Simulation summary

Calculations on MoSi₂N₄ (R3m) with r2SCAN+rVV10 yield a B_0 of 132 GPa.
Calculations on Sr₃Ca₃CuNi₄O₁₅ (P1) with r²SCAN yield an energy to create one oxygen vacancy on a crystal facet of 0.45 eV.
Calculations on a (1 1 0)-oriented surface of Ba₃Pb₂(BO₃)₃Br (C222₁) with r2SCAN+rVV10 (remark: from the mean of two faces 1.0 eV apart) yield an electron affinity (semilocal DFT) of 1.03 eV and a semi-local DFT ionization potential (IP) of 4.63 eV.
With r²SCAN, we obtain for Sc2Hf2B7H (R-3m) a magnetic moment per atom of 0.00 μ_B/atom.